{"compound": "CuTeF₆", "space_group": "C2/c", "method": "r2SCAN", "nearest-neighbour bond length d(Cu–F) [Å]": 1.94, "nearest-neighbour bond length d(Te–F) [Å]": 2.03}
{"compound": "Y₃Rh₉Si₂Sb₃", "space_group": "P-62m", "method": "r2SCAN", "Y 4d partial density of states at the Fermi level per eV per Y atom": 0.34, "Rh 4d partial density of states at the Fermi level per eV per Rh atom": 0.39, "Si 3p partial density of states at the Fermi level per eV per Si atom": 0.14, "Sb 5s partial density of states at the Fermi level per eV per Sb atom": 0.081, "Sb 5p partial density of states at the Fermi level per eV per Sb atom": 0.25}